Simulation summary

Within r²SCAN-L, rhombohedral YNi2Zn (R-3m) is found to have a formation energy from the elements of -0.39 eV per atom.